Simulation summary

According to r2SCAN-D4//ωB97X-D3(BJ), the gas-phase ion-pair formation e⁻ + Ru(tBu-dad) → Ru⁺ + tBu-dad⁻ + e⁻ (tBu-dad: 1,4-di-tert-butyl-1,4-diazabutadiene) (remark: not checked against measurements; a ground state's spin is unsure; an atom's spin-orbit lowering may be too small) has a thermochemical threshold at 0 K of 9.85 eV.

According to PBE0-D3(BJ)//ωB97X-D3(BJ), the gas-phase dissociative ionization e⁻ + LaCl3(AsH3) → LaCl3 + AsH3⁺ + 2 e⁻ (remark: not checked against measurements) has a thermochemical threshold at 0 K of 10.29 eV.

According to r2SCAN-D4//ωB97X-D3(BJ), electron-impact polar dissociation of Mg(O$_2$CH) gas to O$_2$CH⁻ + Mg⁺ (remark: not checked against measurements) has a thermochemical threshold at 0 K of 7.87 eV.

At the B2GP-PLYP-D3(BJ)//ωB97X-D3(BJ) level, ion-pair production in the gas phase (e + SnH$_2$I$_2$ → SnH$_2$I⁺ + I⁻ + e) (remark: not checked against measurements) shows a thermochemical threshold at 0 K of 7.27 eV.